Computed values

a-InGaZnO4 obtained at a quenching rate of 270 K ps⁻¹, Zn atom (bonded to 3 O and 1 H; to 4 O without the defect; 1.79 Å from the defect) at an O vacancy holding one H (charge +1; as H on metal; the missing O was bonded to 1 In, 1 Ga and 2 Zn; nearest metals Ga at 1.9 Å, In at 2.2 Å, Zn at 2.3 Å, Zn at 2.5 Å and Zn at 3.6 Å)
functional: LAK on r2SCAN geometries
remark: such values missed their lab check; a learned potential made the glass; includes a lasting rearrangement of the glass
⁶⁷Zn quadrupolar coupling constant C_Q: -32.0 MHz